First-principles data

Calculations on the (110) surface plane of GaIr<sub>2</sub>W (P4/mmm) (10.0 Å thin film) with r²SCAN (remark: doubtful) yield a density of states N(E) averaged over approximately E<sub>F</sub> ± 0.2 eV of 0.578 states/eV per atom.